formula	symmetry	system	functional	remark	result	observed
trirutile ZnTa2O6	-	uniaxial strain ∥ [110]: -2.4%, transverse dimensions constant	PBE	-	calculated minimum direct band gap 2.809 eV	unstrained ZnTa2O6 (Pbcn): band gap 4.36 eV
Zn4GeSiO8	I-4	-	MACE-MPA-0 (machine-learned potential)	-	atomic volume 12.2 Å3/atom	-
TiSiC2	Cm	+1.6% (001) biaxial strain	LDA	doubtful	CBM effective mass 1.49 m_0	-
HfTa3C4	C2/m	(100) biaxial strain, ε∥ = +2%, ε⊥ = 0	r2SCAN	-	near-Fermi-level density of states (DOS, window half-width ≈ 0.2 eV) 0.295 states/eV per atom; energy relative to the unstrained structure 20.64 meV/atom; average in-plane stress (tensile positive) 13.97 GPa	-
Al5P3Sb2	R3m	-	PBE	-	atomic volume 24.3 Å3/atom	-
MgSiAs2	R-3m	-	MACE-MPA-0 (machine-learned potential)	-	C44 42.93 GPa; Poisson's ratio νH in the Hill approximation 0.276; longitudinal wave velocity of the polycrystalline aggregate 5.305 km/s; polycrystalline shear wave velocity 2.951 km/s; Debye temperature derived from elastic moduli 368.1 K	-
Zn2SSe	Pmn21	-	PBE	doubtful: it includes the strain energy of another functional's geometry	formation energy from the elements -0.74 eV/atom	-
TaWMo2N4	Pmm2	-	PET-OMAD-S (machine-learned potential)	without LO-TO splitting	highest optical phonon frequency at Γ 556 cm-1	-
AgHgN	P-6m2	-	revPBE+D3(BJ)+SOC	-	near-Fermi-level density of states (DOS, window half-width ≈ 0.2 eV) 0.121 states/eV per atom	-
gamma-WO3	-	-	PBE	doubtful	hole eff. mass (directional harmonic avg.) 1.645 m_0	-
BaSrHfTiO6	Pmm2	-	PBEsol	doubtful	hole eff. mass (directional harmonic avg.) 1.234 m_0	-
WMoO4	P-6m2	-	PET-OMat-S+D3(BJ) (machine-learned potential)	-	bulk modulus 135 GPa	-